PBEsol gives CoMn (space group Pnma, #62) a bulk modulus K of 310 GPa.
SevenNet-l3i5 (machine-learned potential) gives TiMoCo₈Al₂ (space group P3m1, #156) a bulk modulus K of 189 GPa.
MACE-MPA-0 (machine-learned potential) gives MgCdZn₂O₄ (space group R3m, #160) a bulk modulus K of 107 GPa.
HSE06 predicts that SrTlO6I (space group P312) has a bulk modulus K of 85 GPa.
PBEsol predicts that Ru₄SiGe (space group Pmc2₁, #26) has a bulk modulus K of 273 GPa.
PET-OMat-S (machine-learned potential) predicts that Hf₅Ti₃Cr₆ (space group Pm, #6) has a bulk modulus K of 118 GPa.
EAM (force field) predicts that NiMo (space group Pm-3m, #221) (remark: doubtful: the cell is unstable against strain in DFT) has a bulk modulus K of 186 GPa.
r²SCAN predicts that La₂Ti₂HfZrPt₄ (space group C222, #21) has a bulk modulus K of 124 GPa.
r²SCAN predicts that Mg₂Ir₃Ga (space group R-3m, #166) (with the lattice vectors of Mg₂Co₃Ga) has a bulk modulus K of 334 GPa.
PET-MAD-S 1.6 (machine-learned potential) gives Ag2CuAl3 (space group P3m1) a bulk modulus K of 98 GPa.
MACE-MPA-0 (machine-learned potential) gives In₂Al₄N₅P (space group P3m1, #156) a bulk modulus K of 138 GPa.
MACE-MPA-0 (machine-learned potential) gives In₃Al₂N₂As₃ (space group R3m, #160) a bulk modulus K of 76 GPa.
PET-OMat-S (machine-learned potential) predicts that TiFeNiGa (space group F-43m) (remark: not the ground state) has a bulk modulus K of 168 GPa.
SevenNet-l3i5 (machine-learned potential) gives Ta5WMo6 (space group Immm) a bulk modulus K of 236 GPa.
PET-OMAD-S (machine-learned potential) predicts that MgHg3S4 (space group R3m) has a bulk modulus K of 58 GPa.
r²SCAN gives AgCuAlInSe₄ (space group I-4, #82) a bulk modulus K of 62 GPa.
PET-MAD-S 1.6 (machine-learned potential) gives Li₂Ge₂Te₃ (space group C2/m, #12) a bulk modulus K of 22 GPa.
HSE06 gives Ta₃Ag (space group Cmmm, #65) (P = 8 GPa) a bulk modulus K of 204 GPa.
PBEsol predicts that ZrCo₇ (space group Fm-3m, #225) (with the lattice vectors of ZrIr₇) has a bulk modulus K of 54 GPa.
SevenNet-l3i5 (machine-learned potential) predicts that La₃Au₂ (space group I4/mmm, #139) (remark: doubtful: it relaxed to a cell whose proportions differ from the given one's by over 8%) has a bulk modulus K of 45 GPa.
PET-OMat-S (machine-learned potential) predicts that Co3Pt3Cu (space group Cm) has a bulk modulus K of 185 GPa.
PET-OMat-S (machine-learned potential) predicts that La₆InGe₂ (space group P-62m, #189) has a bulk modulus K of 43 GPa.
PBEsol gives CaMnWO₆ (space group P312, #149) a bulk modulus K of 114 GPa.
r²SCAN predicts that AuRhSe₂ (space group P6₃/mmc, #194) has a bulk modulus K of 95 GPa.